PBEsol on HSE06 geometries gives the model's 30 Si atoms bonded to four O in the amorphous SiO2 in a stack of SiO2/Si(110) interface (remark: atoms' shifts narrowly missed their lab check; one small model of the interface; the frozen core made Si's shifts 12% too large in test molecules; includes this model's interface dipole) a mean initial-state ΔBE(Si 2p) relative to the Si interior average of 1.27 eV, a minimum initial-state ΔBE(Si 2p) vs. mean line in the Si interior of 1.02 eV and a maximum initial-state Si 2p CLS with respect to the Si-interior average of 1.62 eV.

PBEsol on HSE06 geometries gives the model's 64 Si atoms bonded to four C in the 4H-SiC in a stack of SiO2 on 4H-SiC(1-100) (remark: atoms' shifts narrowly missed their lab check; one small model of the interface; the frozen core made Si's shifts 12% too large in test molecules) a mean initial-state Si 2p binding-energy shift (relative to the mean line inside the 4H-SiC) of -0.02 eV, a lowest initial-state Si 2p binding-energy shift (relative to the mean line inside the 4H-SiC) of -0.38 eV and a highest initial-state Si 2p binding-energy shift (relative to the mean line inside the 4H-SiC) of 0.22 eV.